Compound; Space group; Theory; net spin moment [μB/atom]
Na3PdO2; Ibam; r2SCAN; 0.00